La₂AcAu₃Sb₄ [I4̄2d, No. 122] by DFT-HSE06 → calculated minimum vertical gap between the valence and conduction bands 0.94 eV
CsCl-type MnHg by DFT-PBE → E_form 0.3 eV/atom [experiment: formation enthalpy = -1 kcal/mol]
cobalt(III) oxyhydroxide [Pmn2₁, No. 31] by r²SCAN+rVV10 → mass density 5.65 g/cc, cohesive energy (E_coh) 4.54 eV/atom [experiment: CoO(OH) (NaHF2 type, R-3m): density = 4.92 g/cm³ (X-ray density, X-ray powder diffraction)]
KBa₂Ag₆ [P6/mmm, No. 191] by DFT-r2SCAN → bulk modulus B_0 29 GPa